Simulation summary

Task: estimate the r2SCAN+rVV10 result for the reaction O-H* + ZrCl4 → O-ZrCl3* + HCl at a full inhibitor layer of butanethiol (bound by BuSH + OH* → C4H9S* + H2O; 3.3 per nm²) on amorphous HfO2 with 6.7 OH per nm² (1.19 nm² cell) (remark: not checked against measurements; from a constrained structure, not a true saddle; one patch of a glass that a learned potential made).
Answer: transition-state level, with the zero of energy at the separated reactants -0.76 eV, transition-state energy relative to the adsorbed state 0.80 eV and change in transition-state energy on inhibition, inhibited minus uninhibited, most favourable site on each surface 0.91 eV

Task: estimate the optB88-vdW//r2SCAN+rVV10 result for the reaction Ru(tmm)(CO)3 → Ru(tmm)(CO)2* + CO* (Ru(tmm)(CO)3 = tricarbonyl(trimethylenemethane)ruthenium) at a full inhibitor layer of imidazole (bound by imidazole → C3H3N2* + ½ H2; 3.9 per nm²) on pristine (100) surface of TiN (1.78 nm² supercell) (remark: not checked against measurements; from a constrained structure, not a true saddle; the inhibitors move aside, over an unknown barrier).
Answer: transition-state level, with the zero of energy at the separated reactants 1.08 eV and change in transition-state energy on inhibition, inhibited minus uninhibited, most favourable site on each surface 1.65 eV

Q: What does rev-vdW-DF2//r2SCAN+rVV10 give for the reaction [C6H5S]* + Ru(EtCp)2 → EtCp* + [C6H5S]Ru(EtCp)* (Ru(EtCp)2 = bis(ethylcyclopentadienyl)ruthenium) at a full inhibitor layer of benzenethiol (bound by PhSH → C6H5S* + ½ H2; 1.9 per nm²) on bare Ru(0001) (1.57 nm² cell) (remark: not checked against measurements; from a constrained structure, not a true saddle)?
A: The transition-state level, with the zero of energy at the separated reactants is 3.14 eV and the transition-state energy relative to the adsorbed state is 3.83 eV.

Q: What does optB88-vdW//r2SCAN+rVV10 give for the reaction Zr(NMe2)4 → C8H23N4Zr* + H* (by C-H scission; Zr(NMe2)4 = tetrakis(dimethylamido)zirconium) at a full inhibitor layer of butanethiol (bound by BuSH → C4H9S* + ½ H2; 6.1 per nm²), less one molecule per cell, on clean tungsten (110) surface (1.48 nm² supercell) (remark: not checked against measurements; from a constrained structure, not a true saddle; the reference layer relaxed to a lower form)?
A: The transition-state level, with the zero of energy at the separated reactants is 3.45 eV, the transition-state energy relative to the adsorbed state is 4.35 eV and the change in transition-state energy on inhibition, inhibited minus uninhibited, most favourable site on each surface is 6.54 eV.